Simulation summary

[DFT-PBEsol] YScTaNbO₈ (P2) (remark: doubtful): mean electron effective mass = 2.14 electron masses
[DFT (LDA)] CV₂ (P3̄m1): density of states within about 0.4 eV of the Fermi level = 0.675 states/eV per atom
[DFT-r2SCAN] Sr-Zn compound Sr₄Zn (I4/mmm), gallium substituting for zinc (GaZn), 1/5 substitution: density of states within about 0.4 eV of the Fermi level = 1.020 states/eV per atom
[r2SCAN+D3(BJ)-ATM] In-Sn-Bi compound In₉Sn₂Bi (P4/mmm), neutral antisite bismuth on the tin sublattice (BiSn), 24-atom host supercell (remark: doubtful: the cells may differ in a second way, such as a distortion that only some of them made, so their differences needn't come from the stated change): density of states within about 0.4 eV of the Fermi level = 0.468 states/eV per atom
[MS0] Ta2Ni5 (Ibam), (110) surface, 11.0 Å film: density of states within about 0.2 eV of the Fermi level = 0.693 states/eV per atom
[DFT-PBEsol] Ta₃TiC₄ (tantalum titanium carbide) (R3̄m): calculated band gap = 0.00 eV
[r2SCAN+D3(BJ)] Ca₄PtBiO (calcium platinum bismuth oxide) (I4mm), neutral bismuth vacancy defect (VBi), 35-atom cell, μi = μi(pure element) (remark: doubtful: it includes the strain energy of another functional's geometry): formation energy = 3.36 eV
[MS0] Zr2TiN3 (P-62c): formation energy = -1.45 eV per atom
[DFT-HSE06] ZnBi2MnO6 (R3), neutral H interstitial, 30-atom cell, from the pure elements: formation energy = -0.44 eV
[DFT-r2SCAN] Sc4CoPd2Zn (R-3m), (10-10) surface, 6.6 Å film: mean distance to the nearest neighbour = 2.622 Å, distance between the film's outermost nuclei = 5.403 Å, shortest distance between two atoms = 2.449 Å
[DFT-PBEsol] Y6SiTe3S2 (C2/m), neutral S vacancy, 36-atom cell, from the pure elements: formation energy = 4.83 eV
[DFT-r2SCAN] ScO2 (C2/m), (010) surface, 6.7 Å film: surface energy = 1.53 J/m²
[DFT-PBEsol] Cr-Al compound Cr₄Al (I4/m) (remark: without LO-TO splitting): highest zone-center phonon frequency = 404 cm⁻¹
[DFT (LDA)] Si3C4 (Imm2), B substituting for C (site 6 of 8), 12.5% B: density of states within about 0.4 eV of the Fermi level = 0.057 states/eV per atom
[DFT-r2SCAN] Ni-Al compound NiAl₂ (I4/mmm), silicon substituting for aluminum (SiAl) (10-fold site), 1/20 substitution: lattice constant a = 3.989 Å, lattice constant c = 11.13 Å, mean distance from the doped site to its 10 nearest neighbours = 2.647 Å, change in volume per atom = -0.881 %
[MACE-MPA-0 (machine-learned potential)] La₂AuZnSi₂ (lanthanum gold zinc silicide) (P6̄m2), neutral gold vacancy defect (VAu), 24-atom cell, μi = μi(pure element): formation energy = 1.95 eV
[DFT-HSE06] ordered SnS₀.₅Se₁.₅ (P2/m), 2D slab, 2L: electron affinity = 5.03 eV
[HSEsol] Nb3B2 (P4/mbm), Ga substituting for B, 1 in 12: density of states within about 0.4 eV of the Fermi level = 0.252 states/eV per atom
[Stillinger-Weber (force field)] Hg2Zn3S4Se (Cm): bulk modulus = 74 GPa
[DFT-HSE06] Co-Ag-Cu compound CoAg₂Cu₃ (P3̄m1), (112̄0) surface plane, thickness t = 8.0 Å (remark: doubtful: the cells may be in different spin or electronic states, so their differences needn't come from the stated change): density of states within about 0.2 eV of the Fermi level = 0.300 states/eV per atom, spin polarisation near the Fermi level = -0.95 %, largest spin moment on one atom = 2.073 μB
[DFT-r2SCAN] BeOsSi (I4mm): volume = 11.3 Å³ per atom
[DFT-r2SCAN] rhombohedral KNbO3 (R3m), Ra substituting for K, 1 in 7: substitution energy = -1.38 eV
[DFT-r2SCAN] Zr-V-Ru compound Zr₅VRu₄ (P4/mmm), (110) surface plane, thickness t = 6.8 Å: density of states within about 0.2 eV of the Fermi level = 0.779 states/eV per atom, spin polarisation near the Fermi level = -2.81 %, largest spin moment on one atom = 2.747 μB
[MACE-MPA-0 (machine-learned potential)] Sc₆Zn₂Cd₃Si (scandium zinc cadmium silicide) (Amm2): transverse speed of sound in a polycrystal = 2.317 km/s, elastic Debye temperature = 283.0 K
[r2SCAN+D3(BJ)] Hf₄Ni₄BiSb₃ (hafnium nickel bismuth antimonide) (Fmm2): formation energy = -0.43 eV per atom
[DFT-HSE06] NbWO₅ (niobium tungsten oxide) (P4/nmm): density of states within about 0.4 eV of the Fermi level = 0.247 states/eV per atom
[HISS+SOC] MgZn₂P₂ (magnesium zinc phosphide), (112̄0)-oriented slab, ~8 Å thick, indexed on the ordered crystal's axes: electron affinity = 3.26 eV
[TPSS] Ta2NbSi2 (P4/mbm), Mn substituting for Nb, 1 in 6: density of states within about 0.4 eV of the Fermi level = 0.521 states/eV per atom, spin polarisation near the Fermi level = -3.10 %, net spin moment of the cell = 3.499 μB, largest spin moment on one atom = 3.035 μB
[PET-OMat-S (machine-learned potential)] CuGaCr4S8 (F-43m), neutral Cu-on-S antisite (next to 3 Cr and 1 Cu), 28-atom cell, from the pure elements (remark: not the ground state): formation energy = 3.10 eV
[DFT-r2SCAN] In3GaAl2N4P2 (C2): volume = 16.0 Å³ per atom
[PET-MAD-S 1.6 (machine-learned potential)] Sr2AgZn (Pm): volume = 31.4 Å³ per atom
[DFT-r2SCAN] Sc₂MnMoO₆ (scandium manganese molybdenum oxide) (R3): formation energy = -2.90 eV per atom